{"compound": "orthorhombic VMn2Si6", "space_group": "#21", "method": "r²SCAN", "formation energy per atom [eV per atom]": -0.26}
{"compound": "orthorhombic NaCaCrO3", "space_group": "#70", "method": "r2SCAN+U", "formation energy per atom [eV per atom]": -2.52}